DFT results

At the r2SCAN molecular dynamics level, the recoil ejection of S from the surface of initially bare Mo(100), then modified (added S: 1.3 per nm²) (kick along the outward normal to the S atom, which has 5 S-Mo bonds to the surface and is outermost, 0.79 nm² cell at 0 K, one trajectory after a recoil of 7.391 eV) shows a local moment μ_S (within atomic spheres, t = 8.2 fs) of 0.00 μB, a local moment μ_S (within atomic spheres, t = 17.5 fs) of 0.00 μB, a local moment μ_S (within atomic spheres, t = 26.94 fs) of 0.01 μB, a local moment μ_S (within atomic spheres, t = 41.97 fs) of 0.66 μB, a local moment μ_S (within atomic spheres, t = 62.26 fs) of 0.82 μB and a local moment μ_S (within atomic spheres, t = 87.19 fs) of 0.91 μB.